Calculated properties

[rev-vdW-DF2] splitting of CH₃C(C)CHC(C)CH₃* into CH₃C(C)CH* and CH₃CC* on the (0001) face of ruthenium with preadsorbed nitrogen at 3.9 × 10¹⁴ cm⁻², A = 1.02 nm² (remark: this method missed its lab check on clean surfaces' barriers; the layer rearranges into a higher form than its reference, and a lower one may exist; the search may have missed a lower arrangement of the layer): forward activation barrier from the adsorbed reactant = 1.49 eV, reverse activation energy relative to the separately adsorbed products = 0.69 eV, ETS(covered) − ETS(clean), both relative to the gas phase = 1.00 eV
[r²SCAN+rVV10//rev-vdW-DF2] CH₂CO/Ni(111) adsorption system (remark: the same calculation in rev-vdW-DF2 missed its lab check): surface binding energy of the adsorbate, Eb (negative if bound) = -1.65 eV, formation energy E_f with respect to gaseous CH₄, H₂O and H₂ = 2.64 eV
[r²SCAN] Re at the symmetric Σ7 [1̄11] tilt grain boundary on the (321) plane in bcc Mo, Mo-site substitution, d = 1.8 Å from the GB plane, GB area per solute 0.93 nm² (remark: this method missed its lab check): E_seg relative to a substitutional site in bulk Mo (negative if bound) = -0.26 eV
[PBEsol on HSE06 geometries] beta-silicon nitride, magnesium substitutional on silicon complexed with an oxygen substitutional on nitrogen, charge 0, spin 1/2, on the N site with 3 Si at a mean 1.74 Å, about C1 symmetry, nucleus: Mg with 3 N at 1.91 to 2.00 Å and 1 O at 1.96 Å, part of the defect, 2.0 Å from the atom with the most spin (remark: the sign means little, as η is near 1): ²⁵Mg NQCC = -8.45 MHz